formula  symmetry  case  method  remark  result
Ga₂Rh₂Sr(010) surface  Fddd  10.5 Å thick film  GAM  -  work function 3.8 eV
CuAg₅Au₆  Immm  Auᵢ⁰ center, vs. pure elements, 36 atoms/cell  MACE-MPA-0 (machine-learned potential)  -  formation energy 2.0 eV
GeSeO  P31  -  OFR2  -  energy of mixing from GeO2 and GeSe2 in the P3121 structure 80.01 meV/atom
Ti₃Zr₃SiAs₂(101̄0) surface  P6̄2m  17.9 Å thick film  DFT-PBEsol  -  density of states within about 0.2 eV of the Fermi level 0.703 states/eV per atom
scheelite-type SrMoO4  I41/a  Ga substituting for Mo, 1 in 4  hybrid DFT (HSE06)  -  theoretical widest gap near the Fermi level 2.476 eV; theoretical gap between filled and empty levels 0.508 eV; net spin moment of the cell 3 μB; largest spin moment on one atom 0.654 μB
Ni₉TiSb₂  P4/mmm  V(Ni)⁰ center (site 3 of 4), vs. pure elements, 48 atoms/cell  DFT (LDA)  doubtful: it includes the strain energy of another functional's geometry  formation energy 0.8 eV
Pd₅NbMg₄(110) surface  P4/mmm  8.3 Å thick film  DFT (r2SCAN)  -  density of states within about 0.2 eV of the Fermi level 0.512 states/eV per atom
RbNaAgSb  P21/m  neutral Ag-on-Sb antisite, 32-atom cell  hybrid DFT (HSE06)  -  theoretical gap between filled and empty levels 0.000 eV
Ga₄SrO₇  C2/c  Se(O) center (site 1 of 4), 1 in every 14 substituted  hybrid DFT (HSE06)  -  theoretical widest gap near the Fermi level 2.545 eV; theoretical gap between filled and empty levels 2.545 eV
stannite SnCdAg₂Se₄  -  P(Se) center, 1 in every 20 substituted  hybrid DFT (HSE06)  -  substitution energy 1.6 eV
TiCrAs  P-62m  (10-10) surface, 11.4 Å film  CHGNet 0.3.0 (machine-learned potential)  -  surface energy 1.1 J/m2
GaHf₃N  Cmcm  -  DFT (r2SCAN)  -  density of states within about 0.2 eV of the Fermi level 0.457 states/eV per atom
Hg₃SeTe₂  Imm2  P(Te) center, 1 in every 10 substituted  hybrid DFT (HSE06)  -  theoretical gap between filled and empty levels 0.000 eV
strontium digermanide(112̄0) surface  R3̄m  4.1 Å thick film  PET-OMAD-S (machine-learned potential)  -  surface energy 0.6 J/m2
Ni₃Sc₂Si  P6₃/mmc  -  hybrid DFT (HSE06)  doubtful: it includes the strain energy of another functional's geometry  formation energy -0.7 eV/atom
majindeite (Mo₃Mg₂O₈)  -  Sn(Mo) center, 1 in every 6 substituted  DD-r2SCANH  doubtful: a label or description may not fit the structure that was computed  theoretical widest gap near the Fermi level 1.274 eV; theoretical gap between filled and empty levels 1.274 eV
Ti₂ScSb(110) surface  Cmcm  7.8 Å thick film  DFT-PBEsol  -  surface energy 2.0 J/m2
ordered K₀.₅Na₀.₅TlCl₄  I4̄  -  hybrid DFT (HSE06)  -  theoretical band gap 3.5 eV
La2AgGa10  C2/m  -  DFT (r2SCAN)  -  theoretical band gap 0.0 eV
Ag₃Ca₃PSb₂  P6̄2m  -  r2SCAN+rVV10  doubtful: it includes the strain energy of another functional's geometry  formation energy -0.8 eV/atom
ordered AlP₀.₈As₀.₂(010) surface  Cm  7.8 Å thick film  HISS  -  theoretical band gap 2.4 eV
AlAu₂Ba₆(100) surface  Fmmm  11.4 Å thick film  HISS  doubtful: it includes the strain energy of another functional's geometry  surface energy 0.4 J/m2
La2AuP2O  C2/m  -  r2SCAN+D3(BJ)  -  volume 21 Å³/atom
HfZrIr4Zn2  P4/mmm  neutral Hf-on-Zr antisite, 32-atom cell  DFT (r2SCAN)  doubtful  density of states within about 0.4 eV of the Fermi level 0.166 states/eV per atom